| formula | system | theory | radial distance R of the 3 nearest N atoms from Er [Å] | Er–N bond-stretching stiffness for each of the 3 N atoms closest to Er [eV/Å²] | separation between erbium and its 4th closest neighboring nitrogen atom [Å] | spring constant along the line from erbium to the 4th closest nitrogen atom [eV/Å²] |
|---|---|---|---|---|---|---|
| GaN (gallium(III) nitride) | $\mathrm{Er_{Ga}}$ center, uncharged | r²SCAN | 2.15 | 11.7 | 2.17 | 10.3 |